formula  space group  theory  calculated E_gap [eV]
tetragonal TiHgCdSe4  I-4, tetragonal  PBEsol+DMFT  1.03